First-principles data

## LiGe3SbTe5 (P1)
HSE results
calculated energy gap: 0.65 eV

## CdAg2SiTe4 (I-42m)
r²SCAN results
high-frequency dielectric constant ε∞ (r2SCAN): 9.38